Calculated properties

crystal & symmetry & system & functional & remark & ∫(ρ↑ − ρ↓) dV over the atom's Voronoi cell [electrons] \\
\hline
m-HfO$_{2}$ & - & La-Ta pair (La$_{Hf}$–Ta$_{Hf}$), charge -1, spin 1/2, about C1 symmetry, nucleus: Hf with 7 O at 2.05 to 2.23 Å, 3.39 Å from the atom with the most spin & PBEsol on HSE06 geometries & - & 0.012 \\
ordered Hf$_{0.5}$Zr$_{0.5}$O$_{2}$ & Pc & F-Sc pair (F$_{O}$–Sc$_{Hf}$), polar orthorhombic phase, Hf and Zr in alternate (001) planes, charge -1, spin 1/2, on the O site with 2 Hf and 1 Zr at a mean 2.11 Å, about C1 symmetry, nucleus: F with 1 Sc at 2.13 Å, 1 Hf at 2.24 Å and 1 Zr at 2.34 Å, part of the defect, 2.34 Å from the atom with the most spin & PBEsol on HSE06 geometries & - & 0.008 \\
3C-SiC & - & P-vacancy pair (P$_{Si}$–V$_{Si}$), 3C polytype, charge -1, spin 1, about Cs symmetry, nucleus: P with 4 C at 1.70 to 1.85 Å, part of the defect, 3.71 Å from the atom with the most spin & DD-PBE0 on HSE06 geometries & - & -0.001 \\
monoclinic ZrO$_{2}$ & P2$_{1}$/c & substitutional Ni on the Zr site, charge +1, spin 1/2, about C1 symmetry, nucleus: Ni with 6 O at 1.84 to 2.05 Å, part of the defect, 1.93 Å from the atom with the most spin & PBEsol on HSE06 geometries & a lower, rearranged state exists & 0.025 \\
diamond cubic Si & Fd-3m & Zn on Si's site next to interstitial Co, charge -1, spin 1, about C3v symmetry, nucleus: Co with 1 Zn at 2.40 Å and 9 Si at 2.48 to 2.78 Å, part of the defect and with the most spin & r2SCAN on HSE06 geometries & - & 1.592 \\